First-principles data

| Formula | Symmetry | Method | Remark | Result |
|---|---|---|---|---|
| manganese nickel arsenide (MnNiAs) | P63/mmc, #194 | DFT (r2SCAN) | - | magnetic moment 1.36 μB/atom |
| NaMn4HO4 | I-4, #82 | hybrid DFT (HSE06) | - | formation energy -1.52 eV/atom |
| Pd3SeS3Cl2 | Cm | r²SCAN+rVV10 | - | magnetic moment 0.00 μB/atom |
| tungsten technetium chloride (WTcCl6) | C2, #5 | r²SCAN+U+rVV10 | - | largest atomic moment 1.83 μB; magnetisation 0.00 T |
| NiCrVO7 | P1 | r²SCAN+U | the magnetic order is undecided | largest atomic moment 1.04 μB; magnetisation 0.09 T; lead of parallel spins over the best other order -1 meV per magnetic atom |
| sodium lithium molybdenum oxide (NaLiMoO4) | I-4, #82 | DFT (r2SCAN) | - | formation energy -2.24 eV/atom |
| Ca-Pt-Cu-Ag compound Ca4Pt4CuAg | Pmmm, #47 | DFT (r2SCAN) | - | formation energy -0.81 eV/atom |
| strontium bismuth oxide (SrBi2O4) | R-3m, #166 | DFT (r2SCAN) | - | formation energy -1.79 eV/atom |
| Ca-La-Tl compound Ca3La2Tl3 | P63/mcm, #193 | DFT (PBE) | - | formation energy -0.35 eV/atom |
| Ce-Mg-Ni compound CeMg2Ni | Cmcm, #63 | DFT (r2SCAN) | - | volume 21.5 Å³/atom |
| lithium calcium copper phosphide (LiCaCu2P2) | P-3m1, #164 | DFT (r2SCAN) | - | formation energy -0.73 eV/atom |
| U-Co-Sn compound U2Co2Sn | P4/mbm, #127 | DFT (r2SCAN) | - | formation energy -0.14 eV/atom |
| barium titanium oxide (Ba2TiO4) | Fddd, #70 | an optimally tuned hybrid with spin-orbit coupling | - | theoretical band gap 6.03 eV |
| LuAsO3 | Pnma | hybrid DFT (HSE06) | - | theoretical band gap 3.93 eV |
| Li2Mn2OTe2 | P21/m, #11 | DFT (r2SCAN) | - | density 5.13 g/cm³; energy above competing phases 29 meV/atom; cohesive energy 3.62 eV/atom |
| YMg3 | Pm-3m | DFT (PBE) | - | magnetic moment 0.00 μB/atom |